substitutional C on an O site with added H near the amorphous SiO₂/amorphous InGaZnO₄ interface, 2.2 Å into the amorphous InGaZnO4 from interface 2 / HSE06 (remark: one site in one model) / spin-only total magnetic moment of the supercell, charge state 0 1 Bohr magnetons / highest Hirshfeld atomic spin density, on C, q = 0 0.56 Bohr magnetons